## FeMn2Ge (P4/mmm)
DFT-PBEsol results
E_f: -0.1 eV atom⁻¹

## V4Co3MgO12 (Im-3)
BEEF-vdW results
remark: doubtful: it includes the strain energy of another functional's geometry
E_f: -1.8 eV atom⁻¹

## 1T-VTe2 (P-3m1), +1% uniaxial strain along [0001]
HSEsol results
net spin moment: 0.5 μB per atom

## Hf6CoTe2 (P-62m), on the lattice of Hf6CoSe2
DFT-PBEsol results
mean density of states in a window of roughly ±0.2 eV centred on E_F: 0.509 states/eV per atom

## CaTi2O4 (Cmcm)
DFT-PBEsol results
computed E_gap: 0.0 eV

## PdPt2Se6 (P-31m), under +2.25% shear between [11-20] and [1-100]
PBEsol+DMFT results
largest persistent d-electron local moment in the paramagnet: 0.061 μB
maximum equal-time d-shell moment: 0.944 μB
quasiparticle mass renormalization: 1.029

## CuCAsS (R3m)
AM05 results
V/N: 20 Å³ per atom

## Ru4LaCaGe4 (P4/mmm)
DFT-r2SCAN results
mean density of states in a window of roughly ±0.2 eV centred on E_F: 0.450 states/eV per atom

## HgCoRhTa (I-4m2)
DFT (LDA) results
computed E_gap: 0.0 eV

## thortveitite-type indium digermanate, under +4.5% shear between [001] and [010]
DFT-r2SCAN results
electron band mass: 0.26 m0

## ordered Mo0.5W0.5NbSe4 (Pmm2)
rVV10 results
V/N: 22 Å³ per atom

## PbZr4SiN2 (P2/m)
DFT-PBEsol results
mean density of states in a window of roughly ±0.2 eV centred on E_F: 0.434 states/eV per atom
Hill shear modulus: 56.06 GPa
Hill Young's modulus E_H: 149.4 GPa
VRH Poisson's ratio: 0.333
polycrystalline longitudinal elastic wave velocity v_l: 5.327 km/s
isotropic aggregate V_S: 2.667 km/s

## Pb2SiGe2 (Cm)
PET-OMAD-S (machine-learned potential) results
softest optical mode frequency at q = 0 (negative if unstable): 17.37 cm^-1

## BiNS2F6 (Cmmm)
rev-vdW-DF2 results
computed E_gap: 1.4 eV

## In2Au3 (R-3m)
DFT-r2SCAN results
E_f: -0.2 eV atom⁻¹

## KBiSn2O6 (R3)
DFT-r2SCAN results
single-crystal elastic constant C33: 205.4 GPa
single-crystal elastic constant C44: 73.94 GPa
VRH Poisson's ratio: 0.270
polycrystalline longitudinal elastic wave velocity v_l: 5.692 km/s
isotropic aggregate V_S: 3.193 km/s
elastic-constant Debye temperature T_D: 443.7 K

## Ag2Ba (Cmmm)
PET-MAD-S 1.6 (machine-learned potential) results
E_f: -0.3 eV atom⁻¹

## Au3Ba6Sb2As (C2/c)
DFT-HSE06 results
E_f: -1.0 eV atom⁻¹

## V4CrS4 (I4/m)
PBEsol+DMFT results
largest persistent d-electron local moment in the paramagnet: 0.356 μB
maximum equal-time d-shell moment: 1.883 μB
quasiparticle mass renormalization: 1.331

## ordered Al0.125Sc0.75In0.125N (C2/m)
DFT-PBEsol results
computed direct gap E_g,dir: 0.491 eV

## AgTi2 (I4/mmm), ε = -2.25% along [001], all other strain components zero
mBEEF results
mean density of states in a window of roughly ±0.2 eV centred on E_F: 0.461 states/eV per atom
Fermi velocity averaged over the Fermi surface: 4.230 10⁵ m/s

## SnBr2 (stannous bromide) (Pnma)
r2SCAN+rVV10 results
distance from Sn to its farthest first-shell neighbor: 3.751 Å

## Al2ScYN4 (I-4m2)
DFT-HSE06 results
a-axis lattice constant: 4.545 Å
cell parameter along the c axis: 8.426 Å
ρ: 4.653 g/cm3
mean nearest-neighbor separation: 2.030 Å

## Mg5CaAs4 (P-3m1), -1% biaxial strain parallel to (0001)
DFT (LDA) results
electron band mass: 0.35 m0